{"compound": "Ag3AsO4", "space_group": "P-43n", "system": "Mn replacing Ag, 1/12 substitution", "method": "GGA-PBEsol", "density of states N(E) averaged over approximately E_F ± 0.4 eV [states/eV per atom]": 0.078, "spin polarization around the Fermi energy [%]": 28.55, "cell spin magnetic moment [Bohr magnetons]": 4.981, "maximum spin magnetic moment on a single atom [Bohr magnetons]": 4.098}
{"compound": "Pd12MnSb3", "space_group": "P4/mmm", "system": "neutral missing Sb atom (site 2 of 2), 32-site supercell", "method": "mBEEF", "density of states N(E) averaged over approximately E_F ± 0.4 eV [states/eV per atom]": 0.563, "spin polarization around the Fermi energy [%]": -6.90, "cell spin magnetic moment [Bohr magnetons]": 10.81, "maximum spin magnetic moment on a single atom [Bohr magnetons]": 4.268}
{"compound": "TlRbCsSb", "space_group": "Imm2", "method": "r²SCAN+SOC", "remark": "doubtful: it includes the strain energy of another functional's geometry", "heat of formation [eV per atom]": -0.5}
{"compound": "YbMnSb2", "space_group": "P4/nmm", "system": "neutral Mn-on-Sb antisite (4-fold site), 32-atom cell, from the pure elements", "method": "MACE-MPA-0 (machine-learned potential)", "remark": "doubtful", "defect formation enthalpy ΔH_f [eV]": 1.5}
{"compound": "Ni10ScLa", "space_group": "Pmmm", "system": "neutral missing Ni atom (site 5 of 5), vs. pure elements, 24 atoms/cell", "method": "r²SCAN+rVV10", "remark": "doubtful: it includes the strain energy of another functional's geometry", "defect formation enthalpy ΔH_f [eV]": 1.8}
{"compound": "RuCoNiCu2Al5", "space_group": "Amm2", "method": "r²SCAN", "computed electronic band gap [eV]": 0.0}
{"compound": "Mg3Ca4H14", "space_group": "P-62m", "system": "neutral Ca antisite on the Mg site, vs. pure elements, 63 atoms/cell", "method": "HSE", "remark": "doubtful: it includes the strain energy of another functional's geometry", "defect formation enthalpy ΔH_f [eV]": -0.2}
{"compound": "Ir5Ru", "space_group": "Cmmm", "system": "neutral missing Ru atom, Ru-rich case, periodic cell with 36 atoms", "method": "r²SCAN+SOC", "remark": "doubtful: it includes the strain energy of another functional's geometry", "defect formation enthalpy ΔH_f [eV]": 2.1}
{"compound": "Al3Zn9Mo2", "space_group": "P-3m1", "system": "neutral Al antisite on the Mo site, 42-site supercell", "method": "r²SCAN", "average outward displacement of the defect's nearest neighbors [angstrom]": -0.001, "largest displacement of a host atom [angstrom]": 0.069}
{"compound": "Zr2Te", "space_group": "C2/m", "method": "HSE", "computed electronic band gap [eV]": 0.0}
{"compound": "Pb6Ca4As6O24BrCl", "space_group": "P-3", "method": "MS0", "remark": "doubtful: it includes the strain energy of another functional's geometry", "heat of formation [eV per atom]": -1.8}
{"compound": "ordered Hf0.5Zr0.375Ti0.125", "space_group": "Pmn21", "system": "Nb replacing Zr (site 1 of 2), 1/12 substitution", "method": "r²SCAN+SOC", "density of states N(E) averaged over approximately E_F ± 0.4 eV [states/eV per atom]": 0.997}
{"compound": "Sc4SiAsS2", "space_group": "P2/m", "system": "Al substituting for Si, 1 in 4", "method": "r²SCAN", "density of states N(E) averaged over approximately E_F ± 0.4 eV [states/eV per atom]": 0.298}
{"compound": "Ni3Pt2Fe3", "space_group": "P4mm", "method": "r²SCAN", "density of states N(E) averaged over approximately E_F ± 0.4 eV [states/eV per atom]": 0.698, "spin polarization around the Fermi energy [%]": -60.80, "maximum spin magnetic moment on a single atom [Bohr magnetons]": 3.260}
{"compound": "Rh5NiIn6", "space_group": "P2/m", "system": "(001) surface, 20.5 Å film", "method": "GGA-PBEsol", "surface energy per unit area [J m⁻²]": 1.2}
{"compound": "FePt4Pd", "system": "(101) film, about 11 Å thick, with Au for the outermost Pt", "method": "HSE12s", "computed electronic band gap [eV]": 0.0}